DFT results

r2SCAN+rVV10 run on UMnSe4 in P2/m finished: band center ε_4p − E_F of occupied Se states = -2.63 eV